First-principles data

Q: What does DFT (r2SCAN) give for a nearest-neighbor Sr$_{La}$–Si$_{La}$ pair in hexagonal La$_2$O$_3$ (q = -2)?
A: The atoms-in-molecules (AIM) charge of one oxygen atom 3.3 Å from the defect's center is -1.39 e, the atoms-in-molecules (AIM) charge of one oxygen atom 3.5 Å from the defect's center is -1.55 e, the 2-atom average of the O net atomic charge (Bader) at 3.6 Å from the defect center is -1.36 e, the atoms-in-molecules (AIM) charge of one lanthanum atom 3.8 Å from the defect's center is 2.07 e, the 2-atom average of the O net atomic charge (Bader) at 4.1 Å from the defect center is -1.38 e and the atoms-in-molecules (AIM) charge of one lanthanum atom 4.5 Å from the defect's center is 2.08 e.

Q: What does r²SCAN on r²SCAN+rVV10 geometries give for an O atom (in C4FeO4; bonded to C; O-C 1.15 Å; one of 2 alike) of the adsorbed product of the step Fe(CO)5 → Fe(CO)4* + CO on α-cristobalite SiO2(101) with 4.9 single silanols per nm² (coverage 0.61 per nm²) (remark: the product may have lower forms)?
A: The ground-state Bader charge of O is -1.16 e and the initial-state O 1s CLS range over like atoms (max − min) is 0.13 eV.

Q: What does DFT (r2SCAN) give for a nearest-neighbor Ta$_{Hf}$–Sn$_{Hf}$ pair in baddeleyite-type HfO$_2$ (q = -1)?
A: The atoms-in-molecules (AIM) charge of one oxygen atom 1.2 Å from the defect's center is -1.23 e, the atoms-in-molecules (AIM) charge of one oxygen atom 1.6 Å from the defect's center is -1.30 e, the atoms-in-molecules (AIM) charge of one oxygen atom 2.6 Å from the defect's center is -1.29 e, the atoms-in-molecules (AIM) charge of one oxygen atom 2.7 Å from the defect's center is -1.33 e, the atoms-in-molecules (AIM) charge of one oxygen atom 2.9 Å from the defect's center is -1.32 e and the atoms-in-molecules (AIM) charge of one oxygen atom 3.0 Å from the defect's center is -1.32 e.

Q: What does r²SCAN on r²SCAN+rVV10 geometries give for a surface O atom (bonded to H and 3 Zn; donating an H bond to O; 1.7 Å below the adsorbate-free surface's top heavy atom) beside reacted acetic acid (split into C2H3O2 (on Zn) and H (on O)) on hydroxylated wurtzite ZnO(10$\bar{1}$0) with 3.0 on-top OH, 3.0 μ-OH and 3.0 H$_2$O per square nanometre (θ = 0.75 nm⁻²) (remark: other products may be lower)?
A: The ground-state Bader charge of O is -1.34 e and the final-state Bader charge of O, including the core-hole charge is -0.86 e.